DFT results

YSc2InN4 in P4/mmm by DFT (PBEsol) => frequency of the lowest Γ-point optical mode (negative values denote imaginary frequencies) -49.87 cm-1
orthorhombic Ba₂Y₂O₅ in Ima2, #46 by DFT (r2SCAN) => formation energy per atom -3.36 eV/atom